DFT results

gas-phase dissociation ZnEt(CF3)⁻ → Zn(CF3)⁻ + C2H5 | ωB97M-V//ωB97X-D3(BJ) (remark: not checked against measurements) | dissociation energy at 0 K 1.32 eV
amorphous InGaZnO4 (cooled at 3 K/ps), O atom (neighbours Ga at 1.88 Å (which has 4 O), In at 2.19 Å (7 O), In at 2.19 Å (6 O); 3.26 Å from the defect) at an O vacancy holding one H (charge +1; as H on metal; the missing O was bonded to 2 Ga and 1 Zn; nearest metals Ga at 1.7 Å, Zn at 1.8 Å, Ga at 2.1 Å, Zn at 3.6 Å and In at 3.6 Å) | HSE06 on r²SCAN geometries (remark: such values missed their lab check; a learned potential made the glass; includes a lasting rearrangement of the glass) | quadrupole coupling C_Q of ¹⁷O 1.96 MHz | field-gradient asymmetry η 0.63
amorphous Al₂O₃ surface bearing 7.2 OH groups per nm², reaction C2H5O* + H2 → C2H6O + H* at a full inhibitor layer of iodoethane (bound by EtI + H* → C2H5* + HI; 4.5 per nm²), supercell area of 1.11 nm² | ωB97M-V//r²SCAN+rVV10 (remark: r2SCAN+rVV10 missed its lab check on layers' densities and losses; a lower path may exist; one patch of a glass that a learned potential made; the slab has a lower form) | activation barrier (from the adsorbed state) 1.85 eV | transition-state energy (relative to the separated reactants) 1.70 eV
amorphous SiO2 of low density, reaction Si-O + HF → Si-F + H-O of one molecule with one Si-O bond, at one 1.61 Å bond picked for a low transition state, with the attacked Si bonded to 4 O, and the leaving O to 2 Si at an angle of 125° to the bond | PBE0-D3(BJ) on r²SCAN+rVV10 geometries (remark: barely checked against measurements; the glass is a bond-switching model; probably about 0.2 eV too low, to judge by coupled cluster on molecules; the highest of 2 saddles) | transition-state energy (relative to the free gas and the empty glass) 0.51 eV | activation barrier (from the molecule's lowest state beside the bond) 0.73 eV
ZrCl4 adsorbed on Si0.5Ge0.5(100)-(2×1), with one H on each dimer atom, coverage 0.82 per nm², intact | r²SCAN+rVV10 (remark: not checked against measurements; one random arrangement of the alloy) | adsorption energy (negative if bound) -0.52 eV
gaseous Ta(OMe)⁺, cation of: methoxotantalum | ωB97M-V//ωB97X-D3(BJ) (remark: a ground state's spin is unsure) | ground-state spin multiplicity 4
ligand-exchange intermediate for MoI₄(g) + BH₃(g) → MoHI₃(g) + BH₂I(g), triplet, both the breaking and the forming bonds present | ωB97X-D3(BJ) (ωB97X-V for some structures) | entropy at 298 K and 1 bar relative to the separated reactants -137.7 J/(mol K)
centrosymmetric orthorhombic (Pbcn) Hf₀.₅Zr₀.₅O₂ with In dopants on 3.12% and Ta dopants on 3.12% of the metal sites, fully relaxed Hf₁₅Zr₁₅InTaO₆₄ supercell, one special quasi-random structure | r²SCAN+rVV10 | volume per cation site 36.63 Å³